First-principles data

Compound & Symmetry & Functional & Conduction-band effective mass [m_0] \\
\hline
Hf2TiO6 & P-3m1 & DFT (PBE) & 1.84 \\
InScAsCl & R3m & optB88-vdW & 1.24 \\